Calculated properties

- GdCoAl2 (Cmcm): r²SCAN G 54 GPa, modulus of elasticity in tension 135 GPa
- Cr$_2$Ru$_3$Al (#164): r²SCAN G 111 GPa, modulus of elasticity in tension 286 GPa
- YMgCu$_4$ (#216): r²SCAN G 50 GPa, modulus of elasticity in tension 128 GPa
- CuZn$_2$AlTe$_4$ (#121): r2SCAN+rVV10 G 26 GPa, modulus of elasticity in tension 68 GPa
- MoGeSiP$_6$ (#1): r2SCAN+rVV10 G 90 GPa, modulus of elasticity in tension 218 GPa
- Li$_2$MgFeO$_4$ (#31): r2SCAN+U G 25 GPa, modulus of elasticity in tension 67 GPa
- Cu$_3$Mo$_2$O$_9$ (#2): r2SCAN+U+rVV10 G 31 GPa, modulus of elasticity in tension 78 GPa
- BaRu$_2$O$_7$ (#40): r²SCAN G 25 GPa, modulus of elasticity in tension 65 GPa
- MnSc$_2$O$_4$ (#227): r2SCAN+U G 68 GPa, modulus of elasticity in tension 179 GPa
- Ba$_2$Ni$_2$O$_5$ (#141): r²SCAN G 42 GPa, modulus of elasticity in tension 109 GPa
- WBeB (#187): r²SCAN G 225 GPa, modulus of elasticity in tension 534 GPa
- Ti$_4$CoC$_2$ (#63): r²SCAN G 120 GPa, modulus of elasticity in tension 297 GPa
- Sc$_2$O$_2$Te (#194): r2SCAN+rVV10 G 64 GPa, modulus of elasticity in tension 164 GPa
- Bi2B9SeS8 (P-3m1): r2SCAN+rVV10 G 27 GPa, modulus of elasticity in tension 66 GPa
- K5Ag8ScF32 (P422): r²SCAN G 12 GPa, modulus of elasticity in tension 32 GPa
- lanthanum aluminum oxide (#148): r²SCAN G 48 GPa, modulus of elasticity in tension 130 GPa
- Mg$_3$Ti$_2$O$_6$ (#12): r2SCAN+U G 114 GPa, modulus of elasticity in tension 280 GPa
- CuAlO(AsO4) (Pnma): r2SCAN+U G 44 GPa, modulus of elasticity in tension 116 GPa
- NbMn$_5$Ru$_4$ (#65): r²SCAN G 78 GPa, modulus of elasticity in tension 204 GPa
- Fe$_8$P (#194): r²SCAN G 53 GPa, modulus of elasticity in tension 144 GPa
- Cu3SnO5 (C2/c): r2SCAN+U G 40 GPa, modulus of elasticity in tension 107 GPa
- Ni$_{12}$Al$_{11}$Si (#164): r²SCAN G 86 GPa, modulus of elasticity in tension 223 GPa
- CuTiTaO$_5$ (#4): r²SCAN G 37 GPa, modulus of elasticity in tension 96 GPa
- Cd$_2$Sn$_7$ (#215): r2SCAN+rVV10 G 14 GPa, modulus of elasticity in tension 37 GPa